DFT results

Ag3Br2Cl2 (P-1), (1 1 0) face, 9.2 Å thin film by LDA → computed bandgap energy 0.0 eV
Sc2S2Te (Immm), (0 1 0) face, 12.6 Å thin film by HSE06 → computed bandgap energy 1.9 eV
rutile molybdenum dioxide, (1 1 0) face, 13.1 Å thin film by HSE06 → computed bandgap energy 0.0 eV
YNi4Sn6 (I-42m) by LDA → computed bandgap energy 0.0 eV
KInS (Cmcm), (0 0 1) face, 9.0 Å thin film by r²SCAN → computed bandgap energy 1.4 eV
YSc2Hf3N6 (C2/m), (0 1 0) face, 4.8 Å thin film by HSE06 → computed bandgap energy 0.0 eV
PbGe2F6 (C2/m), (010) surface, 10.4 Å film by HSE06 → computed bandgap energy 4.8 eV
Mg2Pd3Zn4 (C2/m) by HSE06 → computed bandgap energy 0.0 eV